Calculated properties

Hg2TeS (P-4m2, #115) / DFT (r2SCAN) / volume: 30.6 Å³ per atom
(001) Pb2SeTe surface (P-1, #2), d_slab = 14.5 Å / PET-OMat-S (machine-learned potential) / E_surf: 0.25 J m⁻²
Ta2NbGe4Si2 (C222, #21) / DFT-PBEsol (remark: without LO-TO splitting) / ω_max(Γ): 373 1/cm
HfZrO4 (Pc), (010) surface, 15.1 Å film / DFT (LDA) / E_surf: 2.25 J m⁻²
W4SeS7, 2D sheet / DFT-PBE (remark: doubtful) / IP: 5.59 eV
lanthanum yttrium scandium oxide (La2YScO6) (Cm, #8), (010) slab, d_slab = 3.7 Å / optB88-vdW (remark: doubtful: it includes the strain energy of another functional's geometry) / E_surf: 1.02 J m⁻²
zincblende hafnium mononitride, C_N, 1 out of 16 / DFT-PBEsol / cell length a: 4.867 angstrom / average nearest-neighbor distance at the 4-coordinate dopant site: 2.134 angstrom / volume change per atom: 0.310 %
K2H4PN (Pm, #6) / DFT-PBE (remark: doubtful) / hole effective mass (harmonic mean over directions): 2.790 m_0